Simulation summary

Within r2SCAN, Ba2CuAg3O4 (#12) (+2.4% biaxial strain in the (001) plane) is found to have a strain-induced change in total energy of 5.919 meV per atom and a half-trace of the in-plane stress tensor (compression negative) of 2.345 GPa.

Pd5Cd (C2/m) was studied in PET-OMat-S (machine-learned potential) (remark: without LO-TO splitting), where its top zone-centre optical mode equals 199 cm-1.